Compound; Theory; Minimum Zn-O distance from the central atom to a ligand [Å]; Longest Zn-O bond length, centre to ligand [Å]; Partial charge on the central Zn from IAO population analysis [e]; QTAIM charge on the central Zn [e]; Internuclear distance between the central atoms [Å]
gaseous [Zn(OEt)2]2; PBE0-D3(BJ); 1.790; 1.933; 1.47; 1.29; 2.909